CH2CHCH adsorbed on Cu(111) by rev-vdW-DF2 → shortest bond from adsorbate C to surface Cu 1.97 Å, longest C-H bond length within the adsorbate 1.11 Å, longest C-C bond length within the adsorbate 1.45 Å